{"compound": "Cu2GeTe3", "space_group": "Cm", "method": "DFT (r2SCAN)", "N(E) within ~0.4 eV of E_F [states/eV per atom]": 0.397}
{"compound": "Si6C5Sn", "space_group": "P3m1", "system": "at 1.5 GPa", "method": "HSEsol", "N(E) within ~0.4 eV of E_F [states/eV per atom]": 0.179}
{"compound": "tetragonal TaPd₉Ga₂", "space_group": "No. 139", "system": "I4/mmm ordering, 67% unlike pairs", "method": "DFT (r2SCAN)", "N(E) within ~0.4 eV of E_F [states/eV per atom]": 0.426, "energy relative to the ordered P4/mmm structure [meV per atom]": 23.36}
{"compound": "orthorhombic LaYMnRh₂", "space_group": "No. 59", "method": "DFT (PBEsol)", "N(E) within ~0.4 eV of E_F [states/eV per atom]": 0.834, "spin polarisation near the Fermi level [%]": -24.52, "maximum site-projected spin moment [μB]": 3.388, "energy relative to the ordered Pmmm structure [meV per atom]": -5.455}